Task: estimate the PET-MAD-S 1.6 (machine-learned potential) result for V4AuAlC2 (space group P-6m2).
Answer: volume 12.1 Å³/atom

Task: estimate the r²SCAN+D3(BJ) result for monoclinic Al2GaInS4Se2 (space group Cm, No. 8).
Answer: volume 22.1 Å³/atom

Q: What does DFT-PBEsol give for monoclinic TaTiO4 (space group P2/c, No. 13)?
A: The volume is 11.0 Å³/atom.

Task: estimate the r²SCAN+rVV10 result for tetragonal Fe3RuTi4 (space group P4/mmm, No. 123).
Answer: volume 13.1 Å³/atom